HSE06 gives tetragonal InAlCuAgSe4 in I-4 a ΔE_f of -0.67 eV atom⁻¹.

r²SCAN predicts that monoclinic ZnAg2SiSe2Te2 in C2 has a ΔE_f of -0.31 eV atom⁻¹.

PBEsol gives monoclinic Co4V3NbSi4 in Pm a ΔE_f of -0.69 eV atom⁻¹.

HSE06 predicts that Pb3Zn5S6Te2 in P3m1 has a ΔE_f of -0.59 eV atom⁻¹.

optB88-vdW predicts that SrMg2Au2Al2 in R-3m (remark: doubtful: it includes the strain energy of another functional's geometry) has a ΔE_f of -0.53 eV atom⁻¹.

MACE-MPA-0+D3(BJ) (machine-learned potential) predicts that monoclinic C7H8N4Se in P2_1 has a ΔE_f of -0.09 eV atom⁻¹.

MACE-MPA-0 (machine-learned potential) predicts that monoclinic Co2Sc2Mg3 in C2/m has a ΔE_f of -0.12 eV atom⁻¹.

PET-OMat-S (machine-learned potential) predicts that tetragonal ZnCo2Lu3 in P4/mmm has a ΔE_f of -0.30 eV atom⁻¹.

r²SCAN+D3(BJ) gives cubic Bi4Cu3Mg3 in P-43m (remark: doubtful: it includes the strain energy of another functional's geometry) a ΔE_f of 0.16 eV atom⁻¹.

HSE06 gives CuGe2SSe2 in Imm2 (remark: doubtful: it includes the strain energy of another functional's geometry) a ΔE_f of -0.13 eV atom⁻¹.

PET-OMat-S (machine-learned potential) predicts that orthorhombic Al6RhRu5 in Cmmm has a ΔE_f of -0.71 eV atom⁻¹.

r²SCAN predicts that orthorhombic Ti3HfSiC2 in Cmcm has a ΔE_f of -0.91 eV atom⁻¹.